DFT results

Compound  Space group  Case  Functional  Remark  Result
ZrNbGa  I4/mmm  -  DFT (r2SCAN)  -  electronic DOS in a window of about ±0.4 eV centered on the Fermi energy 0.751 states/eV per atom
hP12-tungsten diboride  P6₃/mmc  S replacing B (S_B) (site 3 of 3), 1 in 32  DFT (r2SCAN)  -  electronic DOS in a window of about ±0.4 eV centered on the Fermi energy 0.254 states/eV per atom
W₃Ta₃Al₂  Pmm2  -  DFT (r2SCAN)  -  volume 16 Å3/atom
PdZrF₆  R3̄  neutral Zr monovacancy (V_Zr), 32-atom cell, from the pure elements  DFT (r2SCAN)  doubtful: it relaxed to a cell whose proportions differ from the given one's by over 8%  defect formation energy 14.4 eV